According to HSEsol, Nb substituting for Ta in D022 TaPd3 (I4/mmm) (1 in 9) has a density of states within about 0.4 eV of the Fermi level of 0.278 states/eV per atom.
According to TASK, a (10-10)-cut slab of AuPdSb<sub>2</sub> (ca. 15 Å thick, outermost antimony exchanged for tin) has a computed band gap of 0.00 eV.
According to PBEsol, Ga<sub>3</sub>PtSr (Cmcm) has a formation energy of -0.71 eV per atom.
According to PBEsol, neutral interstitial Sn (Sn<sub>i</sub>) in SnZn<sub>2</sub>Se<sub>4</sub> (P-42m) (vs. pure elements, 28 atoms/cell) has a formation energy of 1.77 eV.